DFT results

tetragonal Mn2Ir2Al (#123) was studied in r2SCAN meta-GGA (remark: the magnetic order is undecided), where its magnetic moment equals 0.05 Bohr magnetons per atom.